With transition-state theory on optB88-vdW//r²SCAN+rVV10, we obtain for the reaction O-[C10H23Si]* + MoCl5 → O-MoCl4* + [C10H23Si]Cl at a full inhibitor layer of (dimethylamino)dimethyl(octyl)silane (bound by SiMe2(nOct)(NMe2) + H* → SiC10H23* + C2H7N; 2.7 per nm²), less one molecule per cell, on amorphous Al2O3 film surface with an areal OH density of 7.2/nm² (1.11 nm² cell, gas at 10 Pa) (remark: not checked against measurements; an unconfirmed saddle; energies may be too low, as the slab itself rearranged; one patch of a glass that a learned potential made; the separated products may be too high; the slab has a lower form; with estimated vibrations) a log10 of the site-normalized net reaction rate in s⁻¹ at 250 °C, with competing channels neglected of -2.8, a log10 of the site-normalized net reaction rate in s⁻¹ at 400 °C, with competing channels neglected of -2.5 and a log10 of the site-normalized net reaction rate in s⁻¹ at 550 °C, with competing channels neglected of -2.3.
Calculations on the abstraction SiHCl3(g) + OH(g) → SiCl3(g) + H2O(g) with PW6B95-D3(BJ) on a saddle from the learned potential OrbMol-v2 (remark: not checked against measurements; DFT didn't confirm this saddle) yield a TS electronic energy relative to isolated reactants (doublet surface) of -7.6 kJ mol⁻¹.
Calculations on gaseous Ta(SH)3⁻ (doublet, rearranged, anion of: tris(sulfanyl)tantalum) with ωB97X-D3(BJ) yield a q_Hirshfeld(Ta) of 0.22 e and a Hirshfeld spin population on the Ta atom of 0.83.
Calculations on Au6Sr2Zn3 in R-3c (r2SCAN structure) with LAK + Boltzmann transport with a constant relaxation time (remark: the same calculation in r2SCAN missed its lab check on Hall coefficients for a constant mean free path; the mean Hall coefficient's sign depends on the scattering that is assumed) yield an ordinary Hall coefficient for B ∥ a and ωcτ ≪ 1 at 295 K (RH < 0 for electrons) of -1.12 ×10⁻¹⁰ m³/C, an initial slope dρ_H/dB of the ordinary Hall resistivity at 295 K for B ∥ c (negative if electron-like) of 2.97 ×10⁻¹⁰ m³/C and a directionally averaged low-field Hall coefficient R0 at T = 295 K of 0.241 ×10⁻¹⁰ m³/C.
Calculations on the O dopant in an asymmetrical Σ9 [1-10] (111)/(-1-15) tilt grain boundary of FCC Cu (one solute atom per 1.00 nm²) with r²SCAN (remark: this method missed its lab check) yield a min E_seg vs. interstitial solute in bulk Cu (E_seg < 0: segregation favored) of -0.83 eV.
Calculations on HfCl4 on clean GaSb(110) (coverage 0.63 per nm², intact) with rev-vdW-DF2//r²SCAN+rVV10 (remark: the same calculation in r2SCAN+rVV10 missed its lab check) yield an adsorption energy E_ads (negative = exothermic) of -0.81 eV.
With ωB97M(2)//PBE0-D3(BJ), we obtain for the gas-phase reaction Te(iPr)Cl → TeCl + iPr (remark: spin-orbit coupling is treated only roughly) a BDE_298 of 216.2 kJ mol⁻¹.
With rev-vdW-DF2, we obtain for the band of the bend of SiH bonded to three Si (6 modes per cell) at the reacting site before the step SiHCl3(g) → SiHCl2* + Cl* (at two bonded surface atoms (bare Si and bare Si)) on otherwise H-terminated Si(110) (1.3 nm² cell) (remark: not checked against measurements) an infrared intensity per cell for polarization perpendicular to the surface of 3.2 km/mol.
With HSE06-D3(BJ)//r²SCAN+rVV10, we obtain for the etch step *ZnBr + HBr(g) → *ZnBr-Br + H (on 1 O) (HBr splitting its H-Br bond; once the site has reacted with 1 HBr) on amorphous-phase InGaZnO4 with a clean, unfunctionalized surface (at a site with one Zn that starts bonded to O at 1.95, O at 2.03, O at 2.04 and Br at 2.41 Å, 1.16 nm² cell) (remark: not checked against measurements; one patch of a glass that a learned potential made) a ΔE_ads prior to reaction (< 0 when bound) of -0.34 eV and an energy of the product state with respect to the non-interacting reactants of -0.98 eV.
Calculations on the elementary step CH2CH(CH2)O* + * → CH2CH(CH)O* + H* on Mo(111) with RPBE//rev-vdW-DF2 (remark: not checked against measurements) yield a reaction energy E_rxn, non-interacting separate adsorbates of 0.09 eV.
With HISS, we obtain for N on O's site in monoclinic HfO2 in P21/c (on the O site with 3 Hf neighbours at a mean 2.08 Å, net spin 1 μB at charge +4 and 0 μB at charge +3, in a metastable form at charge +4) (remark: it has rearranged away from the named sites; one charge is never the lowest (negative U); such values missed their lab check) a vertical emission energy for radiative capture of an electron by the defect in charge state +4 of 3.40 eV and a vertical optical ionization energy, electron to the conduction band, initial charge state +3 of 6.39 eV.
With HSE06, we obtain for a near-interface Si dangling bond with three Si back-bonds at SiO2/Si(001) in model 3 (0.9 Å into the Si from interface 2) (remark: one site in one model; this method failed its lab check) an ε(0/-1) − E_VBM, Si of 0.94 eV, an E_CBM(Si) − ε(0/-1) of 0.19 eV, an Et − Ev (0/-1), a-SiO2 of 5.08 eV and a trap depth below the conduction band of amorphous SiO2, 0/-1 transition of 2.39 eV.
Calculations on H_i near the interface of Si0.5Ge0.5 pseudomorphically grown on Si(001) (4.1 Å into the Si from interface 1, bonded to 2 Si at charge +1, bonded to 1 Si at charge -1) with HISS (remark: one site in one model; the same calculation in HSE06 missed its lab check) yield a thermodynamic charge transition level ε(+1/-1) referenced to the Si0.5Ge0.5 valence band maximum of 0.51 eV.
With PBEsol on HSE06 geometries, we obtain for the Ge_Si defect in β-N4Si3 in P6_3/m (charge -1, spin 1/2, about Cs symmetry) (remark: this charge is never the stable one) a total spin-up minus spin-down population of the Ge atoms of 0.30 electrons, a total spin-up minus spin-down population of the N atoms of 0.49 electrons and a total spin-up minus spin-down population of the Si atoms of 0.20 electrons.
Calculations on calcium- and tin-codoped wurtzite GaN, with 12.5% and 12.5% of cation sites occupied, respectively (stress-free, one quasi-random Ga36Ca6Sn6N48 cell, single domain) with r²SCAN (remark: the same calculation in r2SCAN+rVV10 missed its lab check) yield a d33 piezoelectric coefficient of 5.3 pm/V, a d31 piezoelectric coefficient of -2.4 pm/V, a d15 piezoelectric coefficient of -4.0 pm/V and a substrate-clamped piezoelectric response d33,f along c of 3.62 pm/V.
With r²SCAN, we obtain for a Zn atom (bonded to 5 O; 2.77 Å from the defect) at interstitial H (charge +1; as a hydroxyl; nearest metals Zn at 2.4 Å, Zn at 2.4 Å, In at 2.5 Å, Zn at 2.8 Å and In at 2.9 Å) in amorphous oxide with a metal composition of In:Ga:Zn = 5:1:6 (remark: such values missed their lab check; a learned potential made the glass) a ⁶⁷Zn C_Q of 22.1 MHz and a quadrupolar asymmetry parameter ηQ of 0.35.
With r²SCAN+rVV10, we obtain for Si-doped antipolar orthorhombic Pbca ZrO2 with 9.38% of the cation sites occupied by Si (stress-free, one quasi-random Zr29Si3O64 cell) a Si effective coordination number of 4.5, a mean bond length around Si of 1.728 Å, a Zr effective coordination number of 6.7, a mean bond length around Zr of 2.143 Å, an O effective coordination number of 3.0 and a mean bond length around O of 2.064 Å.
Calculations on an O atom (bonded to 2 Ga and 1 Zn; 3.02 Å from the defect) at an O vacancy holding one H (charge -1; as H on metal; the missing O was bonded to 2 In and 2 Zn; nearest metals Zn at 1.5 Å, Zn at 2.1 Å, In at 2.5 Å, In at 2.5 Å and In at 2.9 Å) in amorphous oxide with a metal composition of In:Ga:Zn = 2:1:1 with HSE06 on r²SCAN geometries (remark: such values missed their lab check; a learned potential made the glass; it may ionize in a larger cell; metals trap two of the electrons, and in HSE06 such forms are almost never as stable as charge +1; includes a lasting rearrangement of the glass) yield a ¹⁷O quadrupolar coupling constant C_Q of 2.85 MHz.
Calculations on an In atom (bonded to 5 O; 3.72 Å from the defect) at an O vacancy holding one H (charge -1; as H on metal; the missing O was bonded to 2 In, 1 Ga and 1 Zn; nearest metals Ga at 1.8 Å, In at 1.9 Å, Zn at 2.6 Å, In at 3.0 Å and Ga at 3.6 Å) in amorphous oxide with a metal composition of In:Ga:Zn = 1:3:2 with r²SCAN (remark: such values missed their lab check, which had only other elements; a learned potential made the glass; it may ionize in a larger cell; metals trap two of the electrons, and in HSE06 such forms are almost never as stable as charge +1) yield a ¹¹⁵In NQCC (C_Q) of -294 MHz and a quadrupolar asymmetry parameter ηQ of 0.78.
Calculations on the gas-phase reaction AsMe2(OiPr) → AsMe2 + OiPr with a collision-limit estimate on PBE0-D3(BJ) (remark: not checked against measurements) yield an upper-limit estimate of log10(k∞ / s⁻¹) at T = 200 °C of -12.6, an upper-limit estimate of log10(k∞ / s⁻¹) at T = 300 °C of -7.0 and an upper-limit estimate of log10(k∞ / s⁻¹) at T = 400 °C of -3.1.
With HSE06, we obtain for a vacancy of Zr in monoclinic ZrO2 in P21/c (charge -1, spin 1/2, about C1 symmetry, nucleus: Zr with 7 O at 2.03 to 2.29 Å, 3.13 Å from the atom with the most spin) (remark: the state is in doubt; the isotropic part is numerically unsure by about 3 MHz; the isotropic part lacks core polarization) an a_iso(⁹¹Zr) of 3.38 MHz.
Calculations on Ni/Si-terminated NiSi(111) with one Ni atom 1.7 Å below the surface replaced by Ag (axes b < a < c) with rev-vdW-DF2 (remark: this method missed its lab check on pure metals; metastable, as the impurity lies lower away from the site) yield a ΔE for host + Ag(s) → host with Ag replacing one Ni + Ni(s, ferromagnetic) of 2.03 eV and an energy of the impurity at this site relative to the same kind of site 4.0 Å deep (negative means more stable here) of -0.28 eV.
Calculations on an O atom (bonded to 3 Hf at 2.03 to 2.16 Å; 2.2 Å from the defect's centre; 4.1 Å into the amorphous HfO2 from the electrode's outer plane) at an O vacancy (4.2 Å into the amorphous HfO2 from the electrode's outer plane) in a stack of amorphous HfO2 between TiN(001) electrodes with 5.2 more O per nm² with r²SCAN ΔSCF (remark: atoms' shifts narrowly missed their lab check; one small model of the interface; the stack has a lower, rebuilt form; includes a wider rearrangement of the stack; the oxide's binding energies are probably too high) yield a Fermi-level-referenced O 1s binding energy (calibrated with one measured line) of 530.56 eV.
Calculations on a Ga atom (bonded to 4 O; 3.64 Å from the defect) at an O vacancy holding two H (charge 0; as two H on metals; the missing O was bonded to 4 Ga; nearest metals Ga at 1.8 Å, Ga at 2.1 Å, Ga at 2.2 Å, Ga at 2.3 Å and Ga at 3.2 Å) in Ga2O3 in the amorphous state with r²SCAN (remark: not checked against measurements; a learned potential made the glass; with the core hole its sign may differ) yield a Ga 1s binding energy shift in the initial-state approximation, relative to the Ga mean in the pristine film of 0.13 eV and a defect-induced initial-state shift in the Ga 1s binding energy of the same atom of 0.02 eV.
Calculations on the step MoBr4* + H* → MoBr3* + HBr* on Mo3Si(110) with Si termination with harmonic transition-state theory on r²SCAN+rVV10//rev-vdW-DF2 (remark: the same calculation in rev-vdW-DF2 missed its lab check on barriers; probably too high; only an estimate, as no saddle converged) yield a log10(kf/s⁻¹) at 200 °C, per site at unit coverages of 1.7, a log10(kf/s⁻¹) at 300 °C, per site at unit coverages of 4.2, a log10(kf/s⁻¹) at 400 °C, per site at unit coverages of 5.9 and a log10 of the backward rate constant in site⁻¹ s⁻¹ at 300 °C and unit coverages of 6.5.
Calculations on the reaction Hf(NH3)* + 4 F* → HfF4(NH3)(g) at the added Hf atom (originally bonded to 6 F) on HfF4(100) slab with one more HfF4 unit (1.52 nm² cell) with HSE06-D3(BJ)//r²SCAN+rVV10 (remark: not checked against measurements) yield an energy required for desorption of the etch product of 2.24 eV.
With HSE06, we obtain for an O vacancy holding one H in amorphous In-Zn oxide (In:Zn = 1:3) (mean over sites) (remark: a learned potential made the glass; not checked against measurements; only 10 of 21 sites gave a value; in r2SCAN it would probably ionise first at some sites) a smallest activation energy for an elementary H jump between metal cations, charge state +1 of 1.40 eV.
With r²SCAN ΔSCF on HSE06 geometries, we obtain for an O atom (bonded to 1 Ga at 1.96 Å, 2 Zn at 1.98 to 2.12 Å and 1 In at 2.09 Å; 2.9 Å from the defect's centre; 2.8 Å into the amorphous InGaZnO4 from the interface) at an O vacancy with added 2 F (charge 0; 2.0 Å into the amorphous InGaZnO4 from the interface) in a stack of a-SiO2 on a-InGaZnO4 (model 2) (remark: atoms' shifts narrowly missed their lab check; one small model of the interface) an O 1s XPS peak shift toward higher binding energy from the average position inside the amorphous InGaZnO4 before the defect is introduced of -0.40 eV.
With harmonic transition-state theory on rev-vdW-DF2, we obtain for the surface reaction AlH3Cl(ads) + Rh(CO)2(ads) → RhH(CO)2(ads) + AlH2Cl(ads) on Al/Rh-terminated RhAl(110) (remark: this method missed its lab check on barriers; the saddle has no imaginary mode on a rigid slab) a log10(kf/s⁻¹) at 200 °C, per site at unit coverages of 1.6, a log10(kf/s⁻¹) at 300 °C, per site at unit coverages of 3.6, a log10(kf/s⁻¹) at 400 °C, per site at unit coverages of 5.0 and a log10 of the backward rate constant in site⁻¹ s⁻¹ at 300 °C and unit coverages of 2.1.
Calculations on an O atom (bonded to 2 In and 1 Zn; 3.64 Å from the defect) at an O vacancy (charge +2; the missing O was bonded to 1 In, 1 Ga and 1 Zn; nearest metals In at 2.2 Å, Zn at 2.3 Å, Ga at 2.8 Å, Zn at 3.1 Å and Zn at 3.4 Å) in amorphous oxide with a metal composition of In:Ga:Zn = 1:1:4 with LAK on r²SCAN geometries (remark: such values missed their lab check; a learned potential made the glass) yield a ¹⁷O quadrupolar coupling constant C_Q of 4.53 MHz.
Calculations on a (111) superlattice composed of the perovskites SrTiO3 and SrHfO3 (1 and 3 cation planes in turn, stress-free, space group P21/c, pseudocubic axes a ≤ b ≤ c, single domain at 0 K and fixed strain) with r²SCAN+rVV10 with PBEsol's Born charges and ε∞ (remark: not checked against measurements; omits the quantum motion that keeps real SrTiO3 non-polar) yield a dielectric constant κ normal to the layers, averaged over the field range ±1 MV/cm of 35.8, a polarization change ΔP⊥ under 1 MV/cm applied normal to the layers of 3.08 μC cm⁻² and an energy storage density at 1 MV/cm perpendicular to the layers of 1.54 J/cm³.
Calculations on a Ge atom (bonded to 1 H at 1.52 Å and 3 Si at 2.41 to 2.42 Å; 0.6 Å into the Si0.75Ge0.25 from the interface) in a stack of SiO2 on relaxed Si0.75Ge0.25(001) with r²SCAN ΔSCF on HSE06 geometries (remark: atoms' shifts narrowly missed their lab check; one small model of the interface; the alloy is an ordered stand-in) yield a Ge 2p core-level shift with respect to the mean binding energy in the Si0.75Ge0.25 interior of 0.21 eV.